Computed values

ramanite-(Cs) (CsB5O6(OH)4·2H2O) / r²SCAN+rVV10 / G 8.0 GPa / tensile modulus 21.9 GPa / Poisson's ratio ν 0.36 / ρ 2.33 g/cm³ / bulk modulus B 23.2 GPa / A^U 12